Simulation summary

| formula | space group | case | theory | remark | result |
|---|---|---|---|---|---|
| HfZr3Se8 | P-3m1 | +1% biaxial strain in the (0001) plane | MACE-MPA-0+D3(BJ) (machine-learned potential) | - | strain energy 1.848 meV/atom; mean biaxial stress (tension positive) 1.187 GPa |
| Ca₂NH | P3̄m1 | strained +4.5% in shear between [112̄0] and [11̄00] | PW91 | - | strain energy 4.783 meV/atom; shearing stress (τ) 2.069 GPa |
| zinc-blende FeN | F4̄3m | +0.8% uniaxial strain parallel to [110] | PET-OMat-S (machine-learned potential) | - | strain energy 0.252 meV/atom; uniaxial tensile stress (negative in compression) 1.234 GPa |
| wolframite-type MgWO₄ | - | (010) biaxial strain, ε∥ = -3%, ε⊥ = 0 | r2SCAN | - | strain energy 26.01 meV/atom; mean biaxial stress (tension positive) -13.02 GPa |
| HfZrO4 | Pc | +1% uniaxial strain along [001] | PET-MAD-S 1.6 (machine-learned potential) | - | strain energy 1.063 meV/atom; uniaxial tensile stress (negative in compression) 2.966 GPa |
| Li₄TaBiNb₂O₁₂ | R3 | -1.5% uniaxial strain parallel to [0001] | r²SCAN+D3(BJ) | - | strain energy 1.608 meV/atom; uniaxial tensile stress (negative in compression) -3.215 GPa |
| HfFeSe | F4̄3m | -1.2% uniaxial strain parallel to [111] | LDA | doubtful: it includes the strain energy of another functional's geometry | strain energy -0.421 meV/atom |
| Ga4AlN5 | I-4m2 | +0.75% biaxial strain in the (100) plane | SevenNet-l3i5 (machine-learned potential) | - | strain energy 1.501 meV/atom; mean biaxial stress (tension positive) 2.771 GPa |
| layered LiCoO₂ | - | (112̄0) biaxial strain, ε∥ = -1.5%, ε⊥ = 0 | PET-MAD-S 1.6 (machine-learned potential) | - | strain energy 4.153 meV/atom; mean biaxial stress (tension positive) -5.717 GPa |
| Mg2TiGeO6 | R3 | -2% biaxial strain in the (0001) plane | rigid-ion Morse (force field) | - | strain energy 11.53 meV/atom; mean biaxial stress (tension positive) -9.263 GPa |
| Pb₂CdSeTe₂ | I4mm | +3% biaxial strain parallel to (001) | PET-MAD-S 1.6 (machine-learned potential) | - | strain energy 15.47 meV/atom; mean biaxial stress (tension positive) 2.445 GPa |
| Sr₂TiNbO₆ | P4/mmm | +3% biaxial strain parallel to (001) | PET-OMat-S (machine-learned potential) | - | strain energy 24.00 meV/atom; mean biaxial stress (tension positive) 9.316 GPa |
| Cs2AgBiBr6 | Fm-3m | -2.25% uniaxial strain along [111] | PET-MAD-S 1.6 (machine-learned potential) | - | strain energy 1.323 meV/atom; uniaxial tensile stress (negative in compression) -0.512 GPa |
| SiGe | P3m1 | +3.6% biaxial strain parallel to (0001) | PET-OMAD-S (machine-learned potential) | - | strain energy 27.52 meV/atom; mean biaxial stress (tension positive) 5.473 GPa |
| InGa₂B₂P₅ | I4̄m2 | (001) biaxial strain, ε∥ = +1%, ε⊥ = 0 | PBEsol | - | strain energy 2.124 meV/atom; mean biaxial stress (tension positive) 2.162 GPa |
| CaB6 | Pm-3m | -2.25% uniaxial strain along [001], other dimensions held | LDA | - | strain energy 7.351 meV/atom; uniaxial tensile stress (negative in compression) -10.88 GPa |